DFT results

At the revPBE level, trigonal InBN<sub>2</sub> (space group No. 156) shows a hole mass (harmonic mean over directions) of 0.339 m_e. At the MACE-MPA-0 (machine-learned potential) level, rhombohedral BeZnS<sub>2</sub> (space group No. 160) (biaxially strained by +1% in the (0001) plane) shows a volume of 17.6 Å³/atom. At the GGA-PBE level, orthorhombic TiZr<sub>2</sub>O<sub>6</sub> (space group No. 71) (at 1.5 GPa) shows a volume of 10.5 Å³/atom. According to GGA-PBE, Pd2GeSi (space group P4mm) (remark: doubtful: it includes the strain energy of another functional's geometry) has a formation energy of -0.41 eV/atom.